r2SCAN+rVV10 run on AgInZrSe3 [P21/m] finished: 4p orbital population per Se atom (occupied states) = 4.6, occupied Se 4p band center relative to the valence band maximum = -3.20 eV
DFT-r2SCAN run on La3Ir2Cu2Ge4 [Immm] finished: 3d orbital population per Cu atom (occupied states) = 9.7, occupied Cu 3d band center relative to the Fermi level = -3.39 eV, 4s orbital population per Ge atom (occupied states) = 1.4, occupied Ge 4s band center relative to the Fermi level = -9.02 eV, 4p orbital population per Ge atom (occupied states) = 3.0, occupied Ge 4p band center relative to the Fermi level = -3.08 eV